Task: estimate the DFT (PBEsol) result for ScAl in R3̄m, No. 166.
Answer: product of resistivity and electron mean free path along the c direction 19.98 10⁻¹⁶ Ω m²

Task: estimate the DFT (PBEsol) result for AgCd in R3̄m, No. 166.
Answer: product of resistivity and electron mean free path along the c direction 8.874 10⁻¹⁶ Ω m²